{"formula": "OsAl", "sg": "Pm-3m", "case": "randomly placed Os atoms on Al sites, 6.1 per 100 lattice sites, or 12% of the Al sites, begun with parallel moments, atoms at rest, averaged over directions, two spin channels in parallel", "xc": "LDA + Kubo-Greenwood on PBEsol geometries", "remark": "spin mixing could raise it; spin-orbit coupling, which is left out, would probably raise it; relaxed without spin", "residual resistivity [μΩ cm]": 50.0, "residual resistivity per defect concentration [μΩ cm per % of sites]": 8.2}
{"formula": "Ir", "sg": "Fm-3m", "case": "S randomly substituted for Ir, 12.0 per 100 lattice sites, atoms at rest, averaged over directions", "xc": "PBEsol + Kubo-Greenwood", "remark": "many defects may have changed form on relaxing; not fully relaxed", "residual resistivity [μΩ cm]": 54.8, "residual resistivity per defect concentration [μΩ cm per % of sites]": 4.6}
{"formula": "Al3Pt2", "sg": "P-3m1", "case": "anti-site disordering, long-range order parameter 0.00, where 1 is ordered and 0 random, atoms at rest, averaged over directions", "xc": "r²SCAN + Kubo-Greenwood on PBEsol geometries", "remark": "not checked against measurements; the lattice partly rebuilt itself on relaxing; a cell changed shape, which a film might not allow; not fully relaxed", "residual resistivity [μΩ cm]": 164}
{"formula": "Rh", "sg": "Fm-3m", "case": "Mo randomly substituted for Rh, 2.9 per 100 lattice sites, atoms at rest, averaged over directions", "xc": "r²SCAN + Kubo-Greenwood on PBEsol geometries", "residual resistivity [μΩ cm]": 6.3, "residual resistivity per defect concentration [μΩ cm per % of sites]": 2.2}
{"formula": "Al", "sg": "Fm-3m", "case": "Rh randomly substituted for Al, 12.0 per 100 lattice sites, atoms at rest, averaged over directions", "xc": "LDA + Kubo-Greenwood on PBEsol geometries", "residual resistivity [μΩ cm]": 44.6, "residual resistivity per defect concentration [μΩ cm per % of sites]": 3.7}
{"formula": "Ti60Si15O25 in amorphous form", "case": "melt-quenched, atoms at rest", "xc": "r²SCAN + Kubo-Greenwood on PBEsol geometries", "remark": "this method missed its lab check on glasses; a learned potential made the glass", "residual resistivity [μΩ cm]": 254}
{"formula": "Ti45Si30N25 in amorphous form", "case": "melt-quenched, atoms at rest", "xc": "r²SCAN + Kubo-Greenwood on PBEsol geometries", "remark": "this method missed its lab check on glasses; quenched so fast that a real film may be bonded otherwise; a learned potential made the glass", "residual resistivity [μΩ cm]": 222}
{"formula": "Ru2Al3", "sg": "I4/mmm", "case": "randomly placed Cl atoms on Al sites, 6.0 per 100 lattice sites, or 10% of the Al sites, atoms at rest, averaged over directions", "xc": "LDA + Kubo-Greenwood on PBEsol geometries", "residual resistivity [μΩ cm]": 247, "residual resistivity per defect concentration [μΩ cm per % of sites]": 41}
{"formula": "Ru", "sg": "P63/mmc", "case": "Co randomly substituted for Ru, 3.1 per 100 lattice sites, begun with parallel moments, atoms at rest, averaged over directions, two spin channels in parallel", "xc": "LDA + Kubo-Greenwood on PBEsol geometries", "remark": "spin mixing could raise it; functionals differ widely on it", "residual resistivity [μΩ cm]": 3.1, "residual resistivity per defect concentration [μΩ cm per % of sites]": 0.99}
{"formula": "AlNi", "sg": "Pm-3m", "case": "Si randomly substituted for Al, 6.1 per 100 lattice sites, or 12% of the Al sites, atoms at rest, averaged over directions", "xc": "LDA + Kubo-Greenwood on PBEsol geometries", "residual resistivity [μΩ cm]": 3.5, "residual resistivity per defect concentration [μΩ cm per % of sites]": 0.57}
{"formula": "Cu", "sg": "Fm-3m", "case": "randomly placed Ga atoms on Cu sites, 2.9 per 100 lattice sites, atoms at rest, averaged over directions", "xc": "PBEsol + Kubo-Greenwood", "residual resistivity [μΩ cm]": 2.9, "residual resistivity per defect concentration [μΩ cm per % of sites]": 1.0}
{"formula": "Ta45N30O25 in amorphous form", "case": "melt-quenched, atoms at rest", "xc": "r²SCAN + Kubo-Greenwood on PBEsol geometries", "remark": "this method missed its lab check on glasses; the true value may be far higher, owing to localization; a learned potential made the glass", "residual resistivity [μΩ cm]": 565}